First-principles data

hybrid DFT (HSE06) run on normal spinel magnesium aluminum oxide, point defect Cu_Al finished: Cu–O nearest-neighbour bond length for charge -2 = 2.16 angstrom, copper displacement from the lattice site in the -2 charge state = 0.07 angstrom
ωB97M-V//ωB97X-D3(BJ) (ωB97X-V for some structures) run on the product complex of the gas-phase ligand exchange WOF4 + AlCl3 → WOClF3 + AlCl2F, singlet (remark: not checked against measurements) finished: ΔH(298 K) relative to separated reactants = -126.3 kJ mol⁻¹
r2SCAN ΔSCF on r2SCAN+rVV10 geometries run on Al2O3 (amorphous, bare surface), Cl atom (in Cl3Hf; bonded to Hf; Cl-Hf 2.30 Å) of reacted HfCl4 (split into Cl3Hf (on Al and O) and Cl (on Al)), surface concentration Γ = 0.90 nm⁻² (remark: its lab check passed, but had no case like this; one small patch, and a learned potential made the glass; other products may be lower) finished: E_B(Cl 2p3/2) (adsorbate-free surface E_vac = 0, calibrated to one experimental line) = 205.45 eV
DFT (r2SCAN) run on amorphous indium zinc oxide with an atomic In:Zn ratio of 1:5, Zn atom (bonded to 4 O; 2.84 Å from the defect) at interstitial H (charge -1; as H on metal; nearest metals Zn at 1.6 Å, Zn at 1.7 Å, Zn at 2.7 Å, Zn at 2.8 Å and In at 2.8 Å) (remark: not checked against measurements; a learned potential made the glass; usually not the lowest form at this charge; without the cell's charged background, about 0.2 eV higher per unit of positive charge; with the core hole its sign may differ) finished: Zn 1s XPS binding energy shift (initial-state approximation) referenced to the mean of all Zn sites in the defect-free film = -0.05 eV, Zn 1s binding energy shift in the initial-state approximation, relative to the same atom without the defect = -0.07 eV
DFT-PBEsol run on RhAl (space group Pm-3m), Rh on Al's site paired with one Al vacancy (remark: the same calculation in r2SCAN missed its lab check on diffusion in compounds) finished: E_mig = 2.01 eV, sum of defect formation energy and migration barrier, stoichiometric crystal at 300 °C = 5.42 eV
DFT (r2SCAN) run on diamond cubic Si (space group Fd-3m), Sb on Si's site next to interstitial C, charge 0, Cs symmetry, atom: the defect's C, with 3 Si as neighbours finished: Einstein frequency along the stiffest axis (all other atoms fixed) = 926 cm⁻¹, Einstein wavenumber along the intermediate principal axis (all other atoms fixed) = 779 cm⁻¹, ν̃_E (softest axis, all other atoms fixed) = 205 cm⁻¹
ωB97M(2)//PBE0-D3(BJ) run on gas-phase reaction MoCpEt(CO)3 + NH3 → MoEt(NH2)(CO)3 + CpH (remark: not checked against measurements) finished: reaction enthalpy at 298 K = 208.9 kJ mol⁻¹
rev-vdW-DF2 run on the reaction Ni(CH2CHCH)(Cp)* → Ni(Cp)* + CH2CHCH* on Ni(111) (remark: this method puts whole depositions too far uphill) finished: reaction energy relative to isolated adsorbed species, without coadsorbate interactions = 0.08 eV
LAK on r2SCAN geometries run on amorphous InGaZnO_x (In/Ga/Zn molar ratio 1/3/6), Zn atom (neighbours O at 1.94, 1.96 and 2.05 Å; nearest metal Zn at 2.81 Å; 1.9 Å from the defect) with the most spin in its sphere at an O vacancy holding one H (charge 0; as H on metal; the missing O was bonded to 1 In, 1 Ga and 2 Zn; nearest metals Zn at 1.7 Å, Zn at 1.9 Å, Ga at 2.2 Å, In at 2.3 Å and Zn at 2.8 Å) (remark: a learned potential made the glass; it may ionize in a larger cell; this form is never the stable one in HSE06) finished: l = 0 component of the spin population in the atom's PAW augmentation sphere = 0.083 electrons, p-projected spin density integrated over the atomic PAW sphere = 0.059 electrons, on-site d spin population (PAW sphere) = -0.005 electrons
ωB97M-V/SMD//B3LYP-D4 with no outer waters run on aqueous [Ga(CH4N2O)(H2O)5]³⁺ ion, octahedral, singlet, ligand bound by 1 carbonyl O; ligand, in any protonation state: urea finished: Ga IAO atomic charge = 1.41 e, intrinsic atomic orbital charge on the urea ligand = 0.32 e, mean q_IAO per H₂O ligand = 0.25 e, most positive H atomic charge (IAO) = 0.458 e
optB88-vdW//rev-vdW-DF2 run on the reaction CH2C(C)CH* + O* → CH2C(C)C* + OH* on Ru(10-15) (remark: the same calculation in rev-vdW-DF2 missed its lab check) finished: E_act vs. separately adsorbed reactants = 1.69 eV
harmonic transition-state theory on RPBE//rev-vdW-DF2 run on reaction Rh(C2H4)2(Cp)* → Rh(C2H4)(Cp)* + C2H4* on Rh(111) precovered with 10.2 O per nm², A = 1.57 nm² (remark: any barrier to entering the layer is left out; may be too fast, as any rise to the separated fragments isn't counted) finished: log10(reaction probability per collision from the gas) at 300 °C, site blocking by the layer ignored = -13.1
ωB97M(2)//PBE0-D3(BJ) run on gas-phase reaction Zn(OtBu)2 + NH3 → Zn(NH2)(OtBu) + tBuOH (remark: not checked against measurements; the saddle lies below the separated products; the reactants first form a complex; the barrier from the reactants' complex may be much higher) finished: enthalpy of activation at 298 K (one step, relative to separated reactants) = -0.7 kJ mol⁻¹
PBE0-D3(BJ)//ωB97X-D3(BJ) run on the gas-phase dissociation Sn(SiH3) → Sn + SiH3 (remark: not checked against measurements; an atom's spin-orbit lowering may be too small) finished: 0 K bond dissociation energy = 2.17 eV
B2GP-PLYP-D3(BJ)//ωB97X-D3(BJ) run on As⁺ production in the gas phase through e⁻ + AsCl → As⁺ + Cl + 2e⁻ (remark: not checked against measurements; an atom's spin-orbit lowering may be too small) finished: thermochemical onset at 0 K = 12.76 eV
DFT (LDA) run on t-Hf0.5Zr0.5O2:Ba (P42/nmc) with 6.25% Ba on the cation sublattice and 3.12% charge-compensating V_O on the O sublattice, zero stress, one Hf15Zr15Ba2O62 special quasirandom structure (SQS) (remark: the same calculation in r2SCAN+rVV10 missed its lab check; the tetragonal cell is distorted, and is tetragonal only on average; linear only in small fields) finished: ⟨ε^S⟩, static relative permittivity = 30.7, smallest principal component of the clamped static dielectric tensor = 26.8, intermediate principal static dielectric constant at constant strain = 29.6, highest principal static relative permittivity at constant strain = 35.8
r2SCAN-D4/SMD//B3LYP-D4 run on the aqueous cleavage of the Nb-O bond of NbO(OH)2-ONbO(OH)2 (a cluster model of Nb2O5) by water, 3 further explicit waters, in pure water, hydrolysis (remark: this method missed its lab check; includes the metal's uptake of water; the metal may hold too few waters; forms with a further bridge, which can be much lower, were left out) finished: relative Gibbs energy of the pre-reactive complex (25 °C, separated reactants as zero) = -20.7 kJ mol⁻¹, G(TS) − ΣG(isolated reactants) for Nb–O bond cleavage at 25 °C = 25.8 kJ mol⁻¹, Gibbs energy ΔG of the post-reactive complex relative to the reactants at infinite separation (25 °C) = 13.0 kJ mol⁻¹
DFT (r2SCAN) run on cubic magnesia (space group Fm-3m, cubic), point defect B_O, net charge +3, off-centre B in the optimised geometry, akin to an interstitial with an adjacent vacancy finished: smallest eigenvalue of the on-site force-constant matrix of B = 23.8 eV/Å², on-site force constant of B along the intermediate principal axis = 25.2 eV/Å², B self-force constant along the stiffest principal axis = 25.2 eV/Å²
transition-state theory on HSE06-D3(BJ)//r2SCAN+rVV10 with a ωB97M-V cluster correction run on otherwise hydrogen-terminated Ge(001) 2x1 surface, reaction Si2H6(g) → Si2H5* + H* (dissociative adsorption) at the two atoms of one dimer (bare Ge and bare Ge), surface supercell of 2.56 nm² (remark: r2SCAN+rVV10 missed its lab check on barriers) finished: log10 r (r in s⁻¹ per free site), from the gas phase at 1 Torr and 300 °C = 0.4, log10 r (r in s⁻¹ per free site), from the gas phase at 1 Torr and 400 °C = 0.6, log10 r (r in s⁻¹ per free site), from the gas phase at 1 Torr and 500 °C = 0.8, common logarithm of the rate constant in s⁻¹ for the adsorbed reactant to cross the barrier at 300 °C = 6.0, common logarithm of the rate constant in s⁻¹ for the adsorbed reactant to cross the barrier at 400 °C = 6.9, common logarithm of the rate constant in s⁻¹ for the adsorbed reactant to cross the barrier at 500 °C = 7.5
HSE06 on r2SCAN geometries run on Al atom inserted into amorphous SiO2, ε_F = E_g/2, referenced to the VBM (remark: not checked against measurements; a learned potential made the glass) finished: ground-state charge state = 1 e
hybrid DFT (HSE06) run on alpha-Si3N4 (space group P31c), Sn on Si's site, on the 6c site with 4 N neighbours at a mean 1.74 Å finished: Sn–N nearest-neighbour bond length for charge 0 = 1.95 angstrom, tin displacement from the lattice site in the 0 charge state = 0.10 angstrom, Sn–N nearest-neighbour bond length for charge -2 = 2.16 angstrom, tin displacement from the lattice site in the -2 charge state = 1.84 angstrom
RPBE//rev-vdW-DF2 run on TaBr3 adsorbed on the nitrogen-terminated (10-11) face of epsilon-phase TaN (remark: the same calculation in rev-vdW-DF2 missed its lab check on binding energies) finished: free energy of adsorption with harmonic vibrational contributions at 200 °C and 10 Pa = -2.58 eV, free energy of adsorption with harmonic vibrational contributions at 300 °C and 10 Pa = -2.27 eV, free energy of adsorption with harmonic vibrational contributions at 400 °C and 10 Pa = -1.96 eV
hybrid DFT (HSE06) run on rutile germania (space group P4_2/mnm, tetragonal), point defect Co_Ge, most stable geometry for each charge state (remark: not checked against measurements) finished: relaxation volume for q = -1, E_F at the VBM = -0.2 Å^3, relaxation volume at charge -1, Fermi level at the bottom of the conduction band = -8.7 Å^3, ∂E^f/∂ε_biax, (001) plane, tensile ε > 0, q = -1, E_F = VBM = 8 meV/%, formation energy strain slope, uniaxial tension ∥ [100], q = -1, E_F − E_VBM = 0 = 2 meV/%
PBE0-D3(BJ)//ωB97X-D3(BJ) run on gas-phase ion-pair formation e⁻ + FeCp(SiH3)(CO) → FeCp(SiH3)⁻ + CO⁺ + e⁻ (remark: not checked against measurements) finished: thermochemical onset at 0 K = 13.89 eV
DFT (r2SCAN) run on Al/Cu-terminated Pmmn Cu3Al(010) with a flat, clean surface, primitive surface cell, with the a axis shorter than b (remark: not checked against measurements) finished: electron band-switching probability on reflection = 0.11
PBE0-D3(BJ) run on gas-phase reaction MoHI2 → MoI + HI (remark: not checked against measurements) finished: reaction enthalpy at 298 K = 186.6 kJ mol⁻¹, entropy of reaction at 298 K and 1 bar = 118 J/(mol K)
PBEsol + Boltzmann transport with a constant mean free path run on MgNi6Si6 (space group P6/mmm), r2SCAN structure (remark: not checked against measurements) finished: transverse orbital magnetoresistance ratio averaged over three axes for field times mean free path of 100 T nm = 2.2 %, transverse orbital magnetoresistance ratio averaged over three axes for field times mean free path of 1000 T nm = 54 %, longitudinal orbital magnetoresistance Δρ/ρ at Bℓ = 100 T nm, averaged over three axes = 1.1 %, longitudinal orbital magnetoresistance Δρ/ρ at Bℓ = 1000 T nm, averaged over three axes = 21 %
ωB97X-D3(BJ) run on gaseous WO2Me2, name: dimethyldioxotungsten finished: centre-to-ligand W–O distance = 1.699 angstrom, centre-to-ligand W–C distance = 2.110 angstrom, ∠C–W–C = 112 degrees, carbon–tungsten–oxygen angle = 109 degrees, ∠O–W–O = 110 degrees
binary-encounter-Bethe (BEB) theory on Hartree-Fock orbitals with an ωB97M-V threshold run on gaseous CdMe2, name: dimethylcadmium (remark: not checked against measurements; its ionization threshold is unsure) finished: σ_ion (total, electron impact, 10 eV) = 0.153 Å², σ_ion (total, electron impact, 12 eV) = 0.648 Å², σ_ion (total, electron impact, 15 eV) = 1.67 Å², σ_ion (total, electron impact, 20 eV) = 3.86 Å², σ_ion (total, electron impact, 30 eV) = 7.19 Å², σ_ion (total, electron impact, 50 eV) = 9.93 Å²
HSE06-D3(BJ)//r2SCAN+rVV10 run on H-covered GaP(001)-2×2, reaction GaCH3(g) → GaCH3* (adsorption of a growth species), one H on each dimer, 1.18 nm² cell (remark: its k-points omit Γ, so the gap may be too wide) finished: calculated gap of the thin slab with its surface states (before adsorption) = 2.46 eV, highest occupied level of the slab (before adsorption, relative to vacuum) = -5.35 eV, lowest unoccupied level of the slab (before adsorption, relative to vacuum) = -2.90 eV, calculated gap of the thin slab with its surface states (with the molecule adsorbed) = 2.05 eV, highest occupied level of the slab (with the molecule adsorbed, relative to vacuum) = -5.04 eV, lowest unoccupied level of the slab (with the molecule adsorbed, relative to vacuum) = -2.99 eV
PBE0-D3(BJ) run on gas-phase reaction Zr(MeCp)2Me(OMe) + HF → Zr(MeCp)2F(OMe) + CH4 finished: magnitude of the imaginary frequency at the transition state = 297 cm⁻¹, breaking F-H bond length in the transition state = 1.066 angstrom, breaking Zr-C bond length in the transition state = 2.432 angstrom, d(C-H) of the forming bond in the transition state = 1.493 angstrom, d(Zr-F) of the forming bond in the transition state = 2.622 angstrom
DFT (r2SCAN) run on 3C-SiC (space group F-43m) doped with 1.5×10²¹ cm⁻³ In occupying 3.12% of the C sites, neutral dopants on a regular lattice, r2SCAN cell of the dopant-free crystal (remark: not checked against measurements) finished: direction-averaged linear strain of the lattice at zero stress = 1.133 %, fractional lattice constant change divided by dopant number density = 7.49 Å^3, calculated change in E_g due only to the lattice strain from the dopants = 0.022 eV